When Mg2FeIrGe2 [Ibam] is calculated with r²SCAN, the formation energy per atom is -0.29 eV atom⁻¹.

When CrRh2Pd [R-3m] is calculated with r²SCAN, the formation energy per atom is -0.08 eV atom⁻¹.

We ran r²SCAN on Y3S2 [R-3c] and found that its formation energy per atom is -1.75 eV atom⁻¹.

When Zr3Co2 [C2/m] is calculated with r²SCAN, the formation energy per atom is -0.19 eV atom⁻¹.

We ran r²SCAN on BaAu3Ga2 [Cmcm] and found that its formation energy per atom is -0.59 eV atom⁻¹.

We ran r²SCAN on Ca5Mg6 [C2/m] and found that its formation energy per atom is -0.04 eV atom⁻¹.

When NaCuZrSe2S [Cmcm] is calculated with r²SCAN, the formation energy per atom is -1.30 eV atom⁻¹.

When BaCaVF6 [P-31c] is calculated with r2SCAN+U, the formation energy per atom is -3.75 eV atom⁻¹.

When CaV5O7 [P21/m] is calculated with r2SCAN+U, the formation energy per atom is -2.48 eV atom⁻¹.

We ran r²SCAN on Ca2MgRh5B2 [P4/mbm] and found that its formation energy per atom is -0.59 eV atom⁻¹.

We ran r2SCAN+rVV10 on KAgBaCl4 [P21/m] and found that its formation energy per atom is -2.07 eV atom⁻¹.

When ThCr2Si2-type TlCo2S2 [I4/mmm] is calculated with r²SCAN, the formation energy per atom is -0.38 eV atom⁻¹.

We ran r2SCAN+U+rVV10 on TlCdCo2Cl8 [P-1] and found that its formation energy per atom is -0.99 eV atom⁻¹.

When Y2Pd3ZnSn4 [P-4m2] is calculated with r²SCAN, the formation energy per atom is -0.66 eV atom⁻¹.

When CsNa2BS3 [Pmmn] is calculated with r2SCAN+rVV10, the formation energy per atom is -1.18 eV atom⁻¹.

We ran r²SCAN on CaCoIn5 [P4/mmm] and found that its formation energy per atom is -0.23 eV atom⁻¹.

We ran r²SCAN on Ca5Al5Bi [P-6m2] and found that its formation energy per atom is -0.48 eV atom⁻¹.

When Ba2Ga3Al4Ge [P-4m2] is calculated with r²SCAN, the formation energy per atom is -0.41 eV atom⁻¹.

When Ca2AlGe2 [C2/m] is calculated with r²SCAN, the formation energy per atom is -0.60 eV atom⁻¹.

We ran r2SCAN+rVV10 on C3H9NOSi [P21/c] and found that its formation energy per atom is -0.18 eV atom⁻¹.

We ran r²SCAN on RbNpO2(CO3) [Pmn21] and found that its formation energy per atom is -2.50 eV atom⁻¹.

When Sb2Te2Se [Pnma] is calculated with r2SCAN+rVV10, the formation energy per atom is -0.10 eV atom⁻¹.

When Zr2Co2Zn3 [C2/m] is calculated with r²SCAN, the formation energy per atom is -0.22 eV atom⁻¹.

We ran r²SCAN on NASICON-type NaSn2(PO4)3 [R-3c] and found that its formation energy per atom is -2.27 eV atom⁻¹.